DFT results

The (010) surface plane of monoclinic Hf2Y2N3 [No. 12] (thickness t = 8.4 Å) was studied in PBEsol, where its surface energy equals 2.05 J/m2. Within PBEsol, V2OF4 [C2/c] is found to have a bulk modulus of 82 GPa. The (001) surface of RuRh2 [I4/mmm] (22.7 Å film) was studied in HSE06, where its work function equals 4.76 eV. Ag_Pt in tetragonal Sn4PdPt [No. 123] (on 1 of 4 sublattice sites) was studied in r2SCAN, where its density of states within about 0.4 eV of the Fermi level equals 0.360 states/eV per atom.